Calculated properties

1. K$_{2}$CrU$_{2}$Se$_{6}$ (C2/m): r²SCAN+rVV10 local magnetic moment on Cr 3.15 Bohr magnetons, local magnetic moment on U 2.29 Bohr magnetons
2. CrFe$_{5}$Pt$_{6}$ (Cmmm): DFT-r2SCAN local magnetic moment on Cr -3.14 Bohr magnetons
3. V$_{2}$Ru$_{3}$Ga (P4/mmm): DFT-r2SCAN local magnetic moment on V 0.42 Bohr magnetons
4. FeRhCu$_{2}$ (I-4m2): DFT-r2SCAN local magnetic moment on Fe 3.28 Bohr magnetons, local magnetic moment on Rh 0.62 Bohr magnetons
5. CuHgNiF6 (P42nm): r²SCAN+U local magnetic moment on Cu -0.81 Bohr magnetons, local magnetic moment on Ni 1.73 Bohr magnetons
6. Na$_{2}$NpMoO$_{6}$ (P2$_{1}$/c): r²SCAN+U local magnetic moment on Np 1.32 Bohr magnetons, local magnetic moment on Mo 0.99 Bohr magnetons
7. K$_{3}$YU$_{2}$S$_{6}$ (C2/m): r²SCAN+rVV10 local magnetic moment on Y 0.05 Bohr magnetons, local magnetic moment on U 2.57 Bohr magnetons
8. BaRuO$_{4}$Cl (P-1): DFT-r2SCAN local magnetic moment on Ru 0.37 Bohr magnetons
9. NaCoRhF$_{6}$ (P312): r²SCAN+U local magnetic moment on Co 2.65 Bohr magnetons
10. Fe$_{4}$Ni$_{7}$Rh (P-1): DFT-r2SCAN local magnetic moment on Rh 0.69 Bohr magnetons
11. Ti$_{3}$MnAl$_{2}$ (Cmmm): DFT-r2SCAN local magnetic moment on Mn -0.67 Bohr magnetons
12. TlCeCr2O8 (C2/m): r²SCAN+U local magnetic moment on Ce 0.95 Bohr magnetons